Calculated properties

Zn$_{2}$Al$_{2}$Se$_{5}$ (P2$_{1}$), As-for-Se substitution by r2SCAN, against HSE06's band edges -> defect acceptor level above the valence band edge 0.51 eV, depth ΔE of the deepest defect level from the closer of E$_{c}$ and E$_{v}$ 0.51 eV, peak position of the acceptor luminescence band 2.02 eV, classical barrier for nonradiative carrier capture 2.59 eV
Be$_{4}$Se$_{3}$S (P6$_{3}$mc), As-for-Se substitution by r2SCAN, against HSE06's band edges -> defect acceptor level above the valence band edge 1.21 eV, depth ΔE of the deepest defect level from the closer of E$_{c}$ and E$_{v}$ 1.21 eV, peak position of the acceptor luminescence band 2.56 eV, classical barrier for nonradiative carrier capture 3.79 eV
NaAgBeGeO$_{4}$ (Pc), Li-for-Be substitution by r2SCAN, against HSE06's band edges -> defect acceptor level above the valence band edge 1.41 eV, depth ΔE of the deepest defect level from the closer of E$_{c}$ and E$_{v}$ 1.41 eV
ZnBe$_{3}$Se$_{4}$ (Pmn2$_{1}$), Li-for-Be substitution by r2SCAN+rVV10, against HSE06's band edges -> defect acceptor level above the valence band edge 0.46 eV, depth ΔE of the deepest defect level from the closer of E$_{c}$ and E$_{v}$ 0.46 eV
K2MgZn5O7 (Pmn21), Li on Zn's site by r2SCAN, against HSE06's band edges -> defect acceptor level above the valence band edge 0.82 eV, depth ΔE of the deepest defect level from the closer of E$_{c}$ and E$_{v}$ 0.82 eV
Y$_{3}$As$_{5}$O$_{12}$ (R3), N-for-O substitution by r2SCAN, against HSE06's band edges -> defect acceptor level above the valence band edge 1.59 eV, depth of the deepest N level 1.59 eV
wurtzite BeTe (P63mc), As on Te's site by a hydrogen-like model (on r2SCAN+rVV10's band mass) (remark: a hydrogen-like estimate) -> defect acceptor level above the valence band edge 0.12 eV, depth ΔE of the deepest defect level from the closer of E$_{c}$ and E$_{v}$ 0.12 eV
famatinite-type InGa$_{3}$N$_{4}$, Mg-for-Ga substitution by r2SCAN, against HSE06's band edges -> defect acceptor level above the valence band edge 0.22 eV, depth ΔE of the deepest defect level from the closer of E$_{c}$ and E$_{v}$ 0.22 eV
TlYTeSe (R3m), interstitial H by a hydrogen-like model (on r2SCAN+rVV10's band mass) (remark: a hydrogen-like estimate) -> defect acceptor level above the valence band edge 0.01 eV, depth ΔE of the deepest defect level from the closer of E$_{c}$ and E$_{v}$ 0.01 eV
GaTeI (Pnma), Zn-for-Ga substitution by r2SCAN+rVV10, against HSE06's band edges -> defect acceptor level above the valence band edge 0.60 eV, depth ΔE of the deepest defect level from the closer of E$_{c}$ and E$_{v}$ 0.60 eV, classical barrier for nonradiative carrier capture 0.91 eV
BeIn2S4 (Pc), Cd on In's site by r2SCAN+rVV10, against HSE06's band edges -> defect acceptor level above the valence band edge 0.72 eV, depth ΔE of the deepest defect level from the closer of E$_{c}$ and E$_{v}$ 0.72 eV, peak position of the acceptor luminescence band 1.61 eV, classical barrier for nonradiative carrier capture 1.16 eV
Cu15TaNb4S20 (R3m), Zr on Nb's site by r2SCAN, against HSE06's band edges -> defect acceptor level above the valence band edge 0.16 eV, depth ΔE of the deepest defect level from the closer of E$_{c}$ and E$_{v}$ 0.16 eV, peak position of the acceptor luminescence band 2.48 eV, classical barrier for nonradiative carrier capture 63.48 eV